Calculated properties

Crystal  Space group  Theory  Interband ε2 (3 eV)  Interband ε2 (5 eV)
Ga2Ni9Te  P4/mmm, No. 123  DFT-r2SCAN  9.2  8.2